{"formula": "ordered Sc0.5In0.5N", "sg": "R-3m", "case": "under uniaxial strain of -2.25% in the [0001] direction, other dimensions fixed", "xc": "DFT (PBEsol)", "static relative permittivity": 38.6}
{"formula": "TaNiAgO4", "sg": "P4_322", "xc": "PBE+U", "E_f [eV per atom]": -1.95}